DFT-r2SCAN predicts that NbCrCo (Imma) (remark: without LO-TO splitting) has a highest phonon wavenumber at q = 0 (without LO–TO splitting) of 326 cm-1.
DFT (LDA) predicts that hexagonal VB2 (sheared by +4.5% between the [0001] and [1-100] axes) has a density of states N(E) averaged over approximately EF ± 0.2 eV of 0.390 states/eV per atom, a mean carrier speed at the Fermi energy of 5.026 10⁵ m/s, a strain energy per atom of 12.00 meV per atom and a shear stress σs of 11.36 GPa.
DFT-PBEsol gives ZnScSe2 (R-3m) a bulk resistivity at room temperature of 52 μΩ·cm.
DFT-PBEsol gives NiFe2ZnN (P4/mmm) a V/N of 10 A^3/atom.